{"formula": "CaGaSi", "sg": "P-6m2", "case": "wavelength: 555, thickness: 10", "xc": "PBEsol, for the best-conducting or the mean polarisation", "photon energy at which the imaginary part of the interband dielectric function reaches 1 (highest-conductivity polarization or polarization average) [eV]": 0.63}